Computed values

[rVV10] CoC2N2S2 in C2/m, sheet, 1 layer: valence band maximum below the vacuum level = 4.94 eV
[DFT (r2SCAN)] ordered CdS0.5Se0.5(100) surface in Pmn21, no. 31, 8.4 Å slab: valence band maximum below the vacuum level = 6.13 eV
[DFT (LDA)] TiSSe in P63mc, no. 186, two-dimensional (2D) nanosheet, 1-layer slab (remark: doubtful): valence band maximum below the vacuum level = 6.43 eV
[DFT (r2SCAN)] AlB3P4, two-dimensional (2D) nanosheet: valence band maximum below the vacuum level = 5.38 eV
[DFT (r2SCAN)] defect stannite zinc thiogallate(101) surface, 4.6 Å slab: valence band maximum below the vacuum level = 6.59 eV
[revPBE] Ga3P2As in Imm2, (010) surface, 5.9 Å film: valence band maximum below the vacuum level = 4.99 eV
[DFT (LDA)] K3Na2Cl5 in Immm, (010) surface, 12.1 Å film: valence band maximum below the vacuum level = 6.52 eV
[HSE06@PBE] alpha-cristobalite silicon dioxide(001) surface, 10.6 Å slab: valence band maximum below the vacuum level = 9.55 eV [experimental value: SiO2 (amorphous): ionisation energy 9.4 eV]